Simulation summary

formula  case  functional  remark  dissociation energy at 0 K [eV]
gas-phase dissociation TeMePh⁻ (in loosely held pieces) → TeMe⁻ + Ph  -  ωB97M-V//ωB97X-D3(BJ)  not checked against measurements; the ion is at best metastable  1.01
the gas-phase dissociation SeH(NiPr2)⁺ → SeH⁺ + NiPr2  -  ωB97M-V//ωB97X-D3(BJ)  not checked against measurements; the ion is at best metastable  4.42
gas-phase dissociation TeCl(OtBu)⁺ → Te(OtBu)⁺ + Cl  -  ωB97M-V//ωB97X-D3(BJ)  not checked against measurements  2.60
gas-phase dissociation Hf(iPr)(NMe2)3⁻ → Hf(iPr)(NMe2)2 + NMe2⁻  -  ωB97M-V//ωB97X-D3(BJ)  not checked against measurements; the ion is at best metastable  3.17
gas-phase dissociation SbH(NEtMe)2⁺ → Sb(NEtMe)2 + H⁺  -  ωB97M-V//ωB97X-D3(BJ)  not checked against measurements  9.04
gas-phase dissociation SbCl2(NEt2)⁺ → SbCl2 + NEt2⁺ (rearranged)  -  ωB97M-V//ωB97X-D3(BJ)  not checked against measurements; the ion is at best metastable  -0.50
gas-phase dissociation WCl5(NHtBu)⁻ → WCl5 + NHtBu⁻  -  ωB97M-V//ωB97X-D3(BJ)  not checked against measurements; far from the other functionals  5.24
the gas-phase dissociation Sb(NEtMe)2(OH)⁻ → Sb(NEtMe)(OH)⁻ + NEtMe  -  ωB97M-V//ωB97X-D3(BJ)  not checked against measurements; the ion is at best metastable  1.18
gas-phase dissociation TeH(NMe2)⁺ → TeH + NMe2⁺ (rearranged)  -  ωB97M-V//ωB97X-D3(BJ)  not checked against measurements; the ion is at best metastable  -0.16
gas-phase dissociation Fe(CO)4(NCMe)⁻ (in loosely held pieces) → Fe(CO)3(NCMe)⁻ (rearranged) + CO  NCMe: acetonitrile  ωB97M-V//ωB97X-D3(BJ)  not checked against measurements; the double hybrid and the other functionals disagree; the ion may have a lower form  1.01
gas-phase dissociation Co(EtCp)(OH)⁺ → Co(EtCp) + OH⁺  -  ωB97M-V//ωB97X-D3(BJ)  not checked against measurements; a ground state's spin is unsure  9.49
gas-phase dissociation W(CO)5(thf)⁺ → W(CO)4(thf)⁺ + CO  thf: tetrahydrofuran  ωB97M-V//ωB97X-D3(BJ)  not checked against measurements; far from the other functionals  1.46
the gas-phase dissociation Co(EtCp)(OH)⁻ → Co(EtCp) + OH⁻  -  ωB97M-V//ωB97X-D3(BJ)  not checked against measurements  3.48
the gas-phase dissociation Sb(tBu)Cl2⁻ → SbCl2 + tBu⁻  -  ωB97M-V//ωB97X-D3(BJ)  not checked against measurements  3.83
gas-phase dissociation Fe(CO)4(NMe3)⁺ → Fe(CO)3(NMe3) + CO⁺  -  ωB97M-V//ωB97X-D3(BJ)  not checked against measurements; the double hybrid and the other functionals disagree  8.86
the gas-phase dissociation TaCl3(OiPr)2⁻ → TaCl3(OiPr)⁻ + OiPr  -  ωB97M-V//ωB97X-D3(BJ)  not checked against measurements; spin-contaminated  4.35
the gas-phase dissociation YH(NEtMe)2⁺ (rearranged) → Y(NEtMe)2⁺ (rearranged) + H  -  ωB97M-V//ωB97X-D3(BJ)  not checked against measurements  0.97
gas-phase dissociation Hf(OMe)4(NMe3)⁺ (in loosely held pieces) → Hf(OMe)4 + NMe3⁺  -  ωB97M-V//ωB97X-D3(BJ)  not checked against measurements  0.77
the gas-phase dissociation La(NH2)(NEtMe)2⁻ → La(NH2)(NEtMe)⁻ + NEtMe  -  ωB97M-V//ωB97X-D3(BJ)  not checked against measurements  3.10
gas-phase dissociation HfF(NMe2)⁺ → HfF + NMe2⁺ (rearranged)  -  ωB97M-V//ωB97X-D3(BJ)  not checked against measurements  2.98
gas-phase dissociation AlMe2(iPr-amd)⁺ → AlMe(iPr-amd) + CH3⁺  iPr-amd: N,N'-diisopropylacetamidinato  ωB97M-V//ωB97X-D3(BJ)  not checked against measurements  6.05
gas-phase dissociation BMe2(CH2SiMe3)⁺ → BMe2 + CH2SiMe3⁺ (rearranged)  -  ωB97M-V//ωB97X-D3(BJ)  not checked against measurements  1.95
gas-phase dissociation SbMe2(OiPr)⁻ → SbMe(OiPr) + CH3⁻  -  ωB97M-V//ωB97X-D3(BJ)  not checked against measurements; the ion is at best metastable  2.23
gas-phase dissociation CrCp(CO)2(NO)⁻ → CrCp(CO)2⁻ + NO  -  ωB97M-V//ωB97X-D3(BJ)  not checked against measurements; the double hybrid and the other functionals disagree; spin-contaminated; a ground state's spin is unsure  1.95
gas-phase dissociation Sb(NMe2)3⁺ → Sb(NMe2)2 + NMe2⁺ (rearranged)  -  ωB97M-V//ωB97X-D3(BJ)  not checked against measurements  0.97
the gas-phase dissociation Mg(OH)(hfac)⁺ → Mg(hfac)⁺ + OH  hfac: hexafluoroacetylacetonato  ωB97M-V//ωB97X-D3(BJ)  not checked against measurements  1.70
gas-phase dissociation PtHMe(cod)⁻ → PtMe(cod) + H⁻  cod: 1,5-cyclooctadiene  ωB97M-V//ωB97X-D3(BJ)  not checked against measurements; the ion is at best metastable; a dipole-bound anion wouldn't show in this basis  2.60
gas-phase dissociation SbH2(OSiMe3)⁻ → SbH(OSiMe3)⁻ + H  -  ωB97M-V//ωB97X-D3(BJ)  not checked against measurements  1.64
the gas-phase dissociation Me2NNH2⁺ → NMe2⁺ (rearranged) + NH2  parent molecule: 1,1-dimethylhydrazine  ωB97M-V//ωB97X-D3(BJ)  not checked against measurements  1.17
gas-phase dissociation V(OH)(OEt)3⁻ → V(OH)(OEt)2 + OEt⁻  -  ωB97M-V//ωB97X-D3(BJ)  not checked against measurements  3.26
gas-phase dissociation Zr(NHMe)(NMe2)3⁻ → Zr(NHMe)(NMe2)2⁻ (rearranged) + NMe2  -  ωB97M-V//ωB97X-D3(BJ)  not checked against measurements; the ion is at best metastable  3.23
the gas-phase dissociation Hf(NHtBu)(OMe)3⁻ → Hf(NHtBu)(OMe)2⁻ + OCH3  -  ωB97M-V//ωB97X-D3(BJ)  not checked against measurements; the ion is at best metastable  4.18